Formula; System; Method; Remark; Oxygen-17 quadrupolar coupling C_Q [MHz]
amorphous InGaZnO4 of low density (4.75 g/cm³); O atom (bonded to 2 In, 1 Ga and 1 Zn at 1.83 to 2.28 Å), defect-free, quenched sample 2; LAK on r²SCAN geometries; "such values missed their lab check; a learned potential made the glass; the sign means little, as η is near 1"; 3.97